1. YInO₃ (yttrium indium oxide) (P6₃cm, hexagonal): r2SCAN with the gap of HSE06, with independent particles largest principal static electronic refractive index n(0) 1.95, WDD single-effective-oscillator energy Eo 8.7 eV
2. KLa₂NbO₆ (potassium lanthanum niobium oxide) (C2/m, monoclinic): r2SCAN with the gap of HSE06, with independent particles largest principal static electronic refractive index n(0) 1.97, WDD single-effective-oscillator energy Eo 9.6 eV
3. SrZn2O3 (Immm): r2SCAN with the gap of HSE06, with independent particles largest principal static electronic refractive index n(0) 1.97, WDD single-effective-oscillator energy Eo 8.9 eV
4. Sc₂WO₆ (scandium tungsten oxide) (P4₂/mnm, tetragonal): r2SCAN with the gap of HSE06, with independent particles largest principal static electronic refractive index n(0) 2.25, WDD single-effective-oscillator energy Eo 7.7 eV
5. gamma-silver tungstate, gap: own: r2SCAN, with independent particles largest principal static electronic refractive index n(0) 2.19, WDD single-effective-oscillator energy Eo 6.9 eV
6. quartz-type germanium dioxide: r2SCAN with the gap of HSE06, with independent particles largest principal static electronic refractive index n(0) 1.66, WDD single-effective-oscillator energy Eo 11.5 eV
7. LaTaN₃ (lanthanum tantalum nitride) (P2₁/c, monoclinic): r2SCAN with the gap of HSE06, with independent particles largest principal static electronic refractive index n(0) 3.09, WDD single-effective-oscillator energy Eo 4.5 eV
8. keatite (SiO2) (P43212): r2SCAN with the gap of HSE06, with independent particles largest principal static electronic refractive index n(0) 1.49, WDD single-effective-oscillator energy Eo 15.2 eV
9. ScInTe₃ (scandium indium telluride) (R3m, rhombohedral): r2SCAN with the gap of HSE06, with independent particles largest principal static electronic refractive index n(0) 3.10, WDD single-effective-oscillator energy Eo 3.4 eV
10. PbTi₂SnO₆ (lead titanium tin oxide) (Amm2, orthorhombic): r2SCAN with the gap of HSE06, with independent particles largest principal static electronic refractive index n(0) 2.38, WDD single-effective-oscillator energy Eo 7.0 eV
11. Y₄Ti₃SnO₁₄ (yttrium titanium tin oxide) (R-3m, rhombohedral): r2SCAN with the gap of HSE06, with independent particles largest principal static electronic refractive index n(0) 2.12, WDD single-effective-oscillator energy Eo 8.4 eV
12. BaHgS₂ (barium mercury sulfide) (Pmc2₁, orthorhombic): r2SCAN+rVV10 with the gap of HSE06, with independent particles largest principal static electronic refractive index n(0) 2.50, WDD single-effective-oscillator energy Eo 5.0 eV
13. CaNb₂O₄ (calcium niobium oxide) (Pbcm, orthorhombic): r2SCAN with the gap of HSE06, with independent particles largest principal static electronic refractive index n(0) 2.96, WDD single-effective-oscillator energy Eo 4.5 eV
14. B₂K₂La₂O₇ (P2₁/c, monoclinic): r2SCAN with the gap of HSE06, with independent particles largest principal static electronic refractive index n(0) 1.78, WDD single-effective-oscillator energy Eo 11.2 eV
15. YSc₃O₆ (yttrium scandium oxide) (Ia-3, cubic): r2SCAN with the gap of HSE06, with independent particles largest principal static electronic refractive index n(0) 1.96, WDD single-effective-oscillator energy Eo 10.0 eV
16. Y₃AlO₆ (yttrium aluminum oxide) (Cmc2₁, orthorhombic): r2SCAN with the gap of HSE06, with independent particles largest principal static electronic refractive index n(0) 1.88, WDD single-effective-oscillator energy Eo 11.0 eV